DFT results

tetragonal Al3 B2 Fe4 (P4/mmm) was studied in r²SCAN, where its volume per atom equals 10 Å³/atom. triclinic Bi1 O6 V2 (P-1) was studied in r²SCAN+U, where its elastic stiffness C24 equals 11.6 GPa, its elastic stiffness C25 equals 15.3 GPa, its elastic stiffness C26 equals -15.6 GPa, its elastic stiffness C34 equals 12.3 GPa, its elastic stiffness C35 equals -24.0 GPa and its elastic stiffness C36 equals -17.1 GPa. Within r²SCAN, monoclinic C4 Nb1 Sc2 U1 (P2/m) is found to have an interband ε_2 at 0.5 eV of 7.7, an interband ε_2 at 0.75 eV of 7.3, an interband ε_2 at 1 eV of 11, an interband ε_2 at 1.25 eV of 17, an interband ε_2 at 1.5 eV of 17 and an interband ε_2 at 2 eV of 15. orthorhombic Li1 O4 Sc1 Ti1 (Imma) was studied in r²SCAN, where its E_above_hull equals 46 meV/atom, its cohesive energy equals 6.37 eV/atom and its density equals 3.44 g/cm³.